Computed values

Compound	Space group	Theory	Plasma frequency [eV]	Rms Fermi velocity [×10⁵ m/s]	Resistivity times mean free path [×10⁻¹⁶ Ω m²]	Lowest plasma frequency [eV]	Highest plasma frequency [eV]	Resistivity times mean free path along best axis [×10⁻¹⁶ Ω m²]
Ba2Bi3	Immm	r2SCAN+rVV10	3.73	6.68	26.9	1.04	5.70	12.7
Ti3Mo2Ir	Cmmm	DFT (r2SCAN)	6.16	5.15	7.16	5.48	7.12	5.41